Computed values

compound & space group & functional & result \\
\hline
ordered PdTe$_{0.5}$Se$_{1.5}$ & C2/m, No. 12 & r²SCAN+rVV10 & colour CIELAB (L*) 88; colour CIELAB (a*) -2; colour CIELAB (b*) 1; colour CIELAB (C*) 2 \\
Bi$_2$Hg$_3$S$_2$Cl$_8$ & C2/m, No. 12 & r²SCAN+SOC & valence spin splitting 0.00 meV; valence spin splitting coefficient α 0.00 eV Å; conduction spin splitting 0.00 meV; conduction spin splitting coefficient α 0.00 eV Å \\
Y$_{12}$Ge$_5$S$_{28}$ & P1, No. 1 & DFT-r2SCAN & energy of formation -1.7 eV per atom \\
thallium samarium sulfide TlSmS$_2$ & R$\bar{3}$m, No. 166 & r²SCAN+rVV10 & bulk modulus 51 GPa \\